First-principles data

Al₆Cu₂RuW in C2, no. 5, copper-site iron (14-fold site), 1-in-6 replacement | GGA-PBEsol | DOS near EF (about ±0.4 eV): 0.532 states/eV per atom
Al₈Co₄Sc in Immm, no. 71, aluminum-site lead (next to 5 Al, 4 Co and 1 Sc), 1-in-16 replacement | r2SCAN+SOC | DOS near EF (about ±0.4 eV): 0.642 states/eV per atom